First-principles data

crystal	space group	method	calculated E_g [eV]
K2TiP2	P-4m2	DD-r2SCANH	1.23
Au1 Rb5 Sn4	P-1, no. 2	HSE	0.96